Computed values

With r²SCAN+rVV10, we obtain for NH2 on an otherwise clean Al(111) surface (non-dissociative adsorption, θ = 0.91 nm⁻²) a Φ(with adsorbate) − Φ(without adsorbate) of -0.43 eV and an unsigned net spin moment of the adsorbate by Hirshfeld population analysis of 0.00 μ_B.

Calculations on ring-C6 adsorbed on Al-terminated θ-CuAl2(001) (ring-C6: a ring of bare carbon atoms) with rev-vdW-DF2 (remark: the surface itself rearranges) yield an adsorption-induced work function change at a coverage of one adsorbate per 1.46 nm² of 0.16 eV and a wavenumber of the stiffest harmonic adsorbate mode of 1175 1/cm.